First-principles data

gaseous Sn(OH)(Me-amd), name: (N,N'-dimethylacetamidinato)(hydroxo)tin by binary-encounter-Bethe (BEB) theory on Hartree-Fock orbitals with an ωB97M-V threshold (remark: this method missed its lab check) => peak total electron-impact ionization cross section 19.4 Å²
amorphous In-Zn oxide (In:Zn = 2:1), O atom (bonded to 3 In and 1 Zn at 2.04 to 2.28 Å) (the lower in coupling of 2 such), defect-free, quenched sample 7 by r2SCAN meta-GGA (remark: such values missed their lab check; a learned potential made the glass) => quadrupole coupling C_Q of ¹⁷O -1.34 MHz, field-gradient asymmetry η 0.22
the reaction Ni(CO)3* → Ni(CO)2* + CO* on Al-terminated NiAl(100) by RPBE//rev-vdW-DF2 => activation barrier from the adsorbed reactant 0.00 eV
4H-carborundum, Ga atom occupying a Si lattice site next to a vanadium atom occupying a Si lattice site, on a hexagonal Si lattice site and a quasi-cubic Si lattice site, respectively, total spin moment 0 μB in the 0 charge state and 1 μB in the -1 charge state by DD-r²SCAN => transition level above valence band (0/-1) 1.68 eV, transition level below conduction band (0/-1) 1.82 eV
complex of NbH3Cl2 with AlH2Cl formed when NbH2Cl3 and AlH3 exchange ligands in the gas phase, calculated as a singlet by ωB97X-D3(BJ) => Cl-Al Mayer bond order (additional bond between the two reactants) 0.85, total Hirshfeld charge on the first reactant's atoms -0.07 e
otherwise clean Ge(001)-2×1 under −3.0% in-plane strain, reaction SiH2Cl* → SiHCl* + H* (decomposition of an adsorbed fragment; the group's H moves to a surface Ge atom that is two bonds from its site, and its Si atom bonds to a surface Ge atom that is two bonds from its site) at the two atoms of one dimer (Ge-SiH2Cl and Ge-Cl), slab model with a 2.41 nm² lateral cell by r²SCAN+rVV10 (remark: not checked against measurements; a state with two lone dangling bonds may have a lower, spin-polarized form) => reaction energy 0.06 eV
reaction Ru(C6H6)(chd)* → Ru(cyclo[CH2CHCHCHCHCH])(C6H6)* + H* on Ru(10-15) precovered with 5.9 CO per nm², 1.69 nm² cell, chd: 1,3-cyclohexadiene by harmonic transition-state theory on r²SCAN+rVV10//rev-vdW-DF2 (remark: the same calculation in rev-vdW-DF2 missed its lab check on clean surfaces' barriers; an adsorbate's ring lies on the surface, and has nearly left its metal; may be too fast, as any rise to the separated fragments isn't counted) => log10 of the forward rate constant in s⁻¹ (200 °C) 7.8, log10 of the forward rate constant in s⁻¹ (300 °C) 8.7, log10 of the forward rate constant in s⁻¹ (400 °C) 9.3
reaction Ir(C2H4)2(acac)* → Ir(CH3C(O)CC(CH3)O)(C2H4)2* + H* on Ir(211) precovered with 4.4 Al per nm², 1.82 nm² cell, acac: acetylacetonate by rev-vdW-DF2 (remark: the barrier may be far too high, as the path may not begin at the reactant's lowest pose) => C-H distance in the transition state (breaking bond) 1.38 Å, magnitude of the transition state's imaginary frequency (rigid slab) 1026 cm-1, net Bader charge on the adsorbate in the transition state -1.64 e, zero-point correction to the forward barrier -0.16 eV
O interstitial near the amorphous HfO2/amorphous In2O3 interface, 3.4 Å from interface 2 in a-HfO2, coordinated by 3 Hf and 1 O in the 0 charge state and by 3 Hf in the -2 charge state by r2SCAN meta-GGA (remark: one site in one model; shallow levels aren't counted) => stable charge across the gap of amorphous In2O3 0.00 e
a-In–Ga–Zn–O with cation ratio In:Ga:Zn = 5:1:6, O atom (bonded to 4 In; to 3 In without the defect; 2.74 Å from the defect) at an O vacancy holding two H (charge 0; as two H on metals; the missing O was bonded to 1 In and 2 Zn; nearest metals Zn at 1.9 Å, In at 2.1 Å, Zn at 2.1 Å, Zn at 2.8 Å and Zn at 3.0 Å) by LAK on r²SCAN geometries (remark: such values missed their lab check; a learned potential made the glass; includes a lasting rearrangement of the glass) => quadrupole coupling C_Q of ¹⁷O 2.99 MHz
Zn-doped GaSb (F-43m, 5.5×10²⁰ cm⁻³, 3.12% of Ga sites substituted), non-SOC calculation, ordered array of charge-neutral dopants, undoped r2SCAN+rVV10 cell parameters by r2SCAN meta-GGA (remark: not checked against measurements) => Fermi level below the valence band edge (undoped host with as many holes in rigid bands) 0.254 eV, density of states at the Fermi level (undoped host with as many holes in rigid bands) 3.4e+21 per eV per cm³
amorphous InGaZnO4, Ga atom (with a share of the trapped electrons; neighbours O at 1.92, 1.93 and 1.97 Å; nearest metal Zn at 2.63 Å; 1.55 Å from the defect) at an O vacancy holding one H (charge -1; as H on metal; the missing O was bonded to 1 In, 2 Ga and 1 Zn; nearest metals Ga at 1.5 Å, Zn at 1.7 Å, In at 2.4 Å, Ga at 2.5 Å and Ga at 2.9 Å) by r2SCAN meta-GGA (remark: a learned potential made the glass; it may ionize in a larger cell; metals trap two of the electrons, and in HSE06 such forms are almost never as stable as charge +1) => gain of s electrons in the atom's sphere (relative to the same atom without the defect) 0.19
Ga-site vacancy close to the interface of SiO2 on the polar GaN faces, 5.9 Å into the GaN from interface 1 (Ga-face (0001) GaN against SiO2), site bonded to 4 N by TASK (remark: one site in one model; the defect moves or rebonds away from this site; a broken-symmetry spin state; the same calculation in HSE06 missed its lab check) => effective correlation energy U (charge +1) 0.48 eV
an extra Pt atom in amorphous Si2N2O, charge -1, Fermi level at mid-gap, mean over cells' lowest sites by r²SCAN+rVV10 on r²SCAN geometries (remark: not checked against measurements; a learned potential made the glass) => solution energy (against bulk Pt) 2.16 eV, solution energy (against a free Pt atom) -3.95 eV
single iron adatom at an A-type step, with its square microfacet, on Ag(111) by transition-state theory on r²SCAN+rVV10 (remark: this method missed its lab check on barriers) => rate per path of hopping along the step's foot (25 °C) 4.1e+06 s⁻¹, rate per path of hopping along the step's foot (100 °C) 6.3e+07 s⁻¹, rate per path of hopping along the step's foot (250 °C) 1.4e+09 s⁻¹, rate per path of hopping along the step's foot (400 °C) 8.2e+09 s⁻¹
bare Mo(110), band of the symmetric stretch of H bonded to Mo and Si (mixed with the antisymmetric stretch of H bonded to Mo and Si; 2 modes per cell) at the reacting site before the step SiH2Cl* → SiH2* + Cl* (earlier: SiH2Cl2 dissociates at its bond to Cl), 1.1 nm² cell by r²SCAN+rVV10 (remark: such values missed their lab check in r2SCAN+rVV10) => harmonic wavenumber of the band's lowest mode 1512 cm-1, harmonic wavenumber of the band's highest mode 1544 cm-1
(0001) surface of β-Si3N4 bearing 6.0 OH and 6.0 NH per nm², after 6.0 OH per nm² were replaced by Br, periodic surface cell, 1.50 nm² in area by r²SCAN+rVV10 (remark: the starting surface has a lower form) => mean Bader charge (added Br bonded to 1 Si) -0.72 e, mean Br-Si bond length (added Br bonded to 1 Si) 2.242 Å
InAl3As4 [P-43m], Mg on In's site, an ordered alloy by r²SCAN with HSE06 band edges (remark: this method missed its lab check) => highest stable charge 0.00 e, lowest stable charge -1 e
the reaction CoH(PF3)3* → CoH(PF3)2* + PF3* on Co(0001) by harmonic transition-state theory on RPBE//rev-vdW-DF2 => log10 of the forward rate constant in s⁻¹ (200 °C) 5.7, log10 of the forward rate constant in s⁻¹ (300 °C) 6.9, log10 of the forward rate constant in s⁻¹ (400 °C) 7.7, log10 of the backward rate constant in s⁻¹ (300 °C, per site at unit coverages) 4.7
cubic boron nitride [F-43m], H–H defect pair (H_i–H_i), charge 0, C3v symmetry, local vibrational mode: the highest of 3, mainly a stretch of N-H by r2SCAN meta-GGA => harmonic wavenumber 3814 cm-1, harmonic wavenumber (D in place of H at both of the defect's H) 2767 cm-1, harmonic wavenumber (¹⁵N in place of ¹⁴N at an N 0.99 Å from the defect's H) 3808 cm-1
HfO2(-111) (monoclinic, hydroxylated, 2.3 terminal OH nm⁻² + 2.3 bridging OH nm⁻²), surface Hf atom (bonded to 6 O, and to N of the adsorbate; 1.8 Å below the adsorbate-free surface's top heavy atom) beside the adsorbed product of the step O-Sn(NMe2)3* + H2O → O-Sn(NMe2)2(OH)* + HNMe2 (earlier: Sn(NMe2)4 binds at O-H and loses NMe2 as HNMe2), at a coverage of 0.76/nm² by r²SCAN ΔSCF on r²SCAN+rVV10 geometries (remark: its lab check passed, but had no case like this; its calibration, in a metal, may not carry over; the product may have lower forms; less sure for a transition metal in a compound) => core-level Hf 4f7/2 binding energy (from the vacuum level of the adsorbate-free surface, calibrated to one measured line) 21.41 eV
InN (P63mc) with Si on 2.78% of the In sites (8.9×10²⁰ cm⁻³), periodic array of neutral dopants, at the undoped r2SCAN lattice, no spin-orbit coupling by LAK on r²SCAN geometries (remark: the same calculation in HSE06 missed its lab check) => theoretical change in the band gap (undoped host with as many electrons in jellium) -0.018 eV, rise of the absorption edge (undoped host with as many electrons in jellium) 1.662 eV, optical effective mass (undoped host with as many electrons in jellium) 0.413 m_e, unscreened plasma energy (undoped host with as many electrons in jellium) 1.72 eV
monoclinic (P21/c) ZrO2 with Mg on 6.25% of the cation sites and Ta on 12.5% of the cation sites, stress-free, one quasi-random Zr26Ta4Mg2O64 cell by r²SCAN+rVV10 => effective coordination number of O 3.4, mean bond length of O 2.124 Å
cubic elemental rhodium [Fm-3m], random distribution of Mg on the Rh sublattice, c = 12.0/100 per lattice site by DFT (PBEsol) => density of states at the Fermi level 1.2 states/(eV atom)